1. cubic CsPbCl3 (Pm-3m), +3% uniaxial strain along [110]: PBEsol energy relative to the unstrained cell 1.543 meV/atom, uniaxial stress, positive in tension 0.505 GPa
2. ScHfTaO6 (P-31c): HSE06 lattice constant a 5.258 Å, lattice constant c 9.059 Å, density 7.663 g/cm³, mean distance to the nearest neighbour 2.016 Å, shortest distance from Ta to its first shell of neighbours 1.986 Å, longest distance from Ta to its first shell of neighbours 1.986 Å
3. HfTiMoPd (P4mm): SCAN energy of formation -0.50 eV/atom
4. Pt9MnHf2 (P4/mmm): HSE06 net moment 0.48 μB/atom
5. Sc2CdGa2 (P4/mbm): HSE06 (remark: doubtful: it relaxed to a cell whose proportions differ from the given one's by over 8%) bulk modulus 81 GPa
6. MoCo4Al5 (P4/mmm): LAK density of states within about 0.2 eV of the Fermi level 0.472 states/eV per atom
7. BiTeSe3 (P21/m), at 1.5 GPa: r²SCAN volume 30.4 Å³/atom
8. SnZrSe2S2 (P-4), under an applied pressure of 1.5 GPa: LDA mean electron mass 0.67 m_e
9. InAu2Zr3 (P4/mmm), ε_[001] = -1%, uniaxial: PBEsol density of states within about 0.2 eV of the Fermi level 0.854 states/eV per atom, uniaxial stress, positive in tension -0.805 GPa
10. B2AsSb (R3m), lattice parameters set to B2PSb values: HSE06 calculated smallest direct gap 2.201 eV
11. MgAu4P2 (P42/mnm): PBEsol lattice constant a 7.871 Å, lattice constant c 4.054 Å, density 11.56 g/cm³, mean distance to the nearest neighbour 2.411 Å
12. methane (I-43m), under an applied pressure of 0.5 GPa: HSE06+D3 (remark: without LO-TO splitting) top optical phonon 3173 cm-1
13. PuGe (Pnma), +1% equibiaxial strain in (100): PBEsol net moment 2.91 μB/atom
14. AsS2 (P-3m1): LDA energy of formation -0.13 eV/atom
15. Al2MgSe4 (Ama2): PBEsol mean electron mass 0.22 m_e
16. Sn2Ta2SSe7 (P3m1), +1.6% biaxial strain in the (0001) plane: HSE06+D3(BJ) calculated band gap 0.00 eV